Within DFT-r2SCAN, substitutional Pt (Pt<sub>Si</sub>) in Si (net charge 0 e) (remark: such values missed their lab check; the ground state's spin is unsure; one k-point can split like atoms by about 0.3 eV; the frozen core may make Si's shifts 10 to 20% too large) is found to have an initial-state Si 2p binding-energy shift from the perfect crystal (one atom 2.3 Å from the defect's centre, the 3rd highest in value of 3 sorts there) of -0.62 eV, an initial-state Si 2p binding-energy shift from the perfect crystal (one atom 2.3 Å from the defect's centre, the 2nd highest in value of 3 sorts there) of 0.25 eV, an initial-state Si 2p binding-energy shift from the perfect crystal (mean over 2 atoms 2.3 Å from the defect's centre, the highest in value of 3 sorts there) of 0.33 eV, an initial-state Si 2p binding-energy shift from the perfect crystal (one atom 3.7 Å from the defect's centre) of -0.12 eV, an initial-state Si 2p binding-energy shift from the perfect crystal (mean over 2 atoms 3.8 Å from the defect's centre, the lower in value of 2 sorts there) of -0.15 eV and an initial-state Si 2p binding-energy shift from the perfect crystal (mean over 6 atoms 3.8 Å from the defect's centre, the higher in value of 2 sorts there) of 0.08 eV.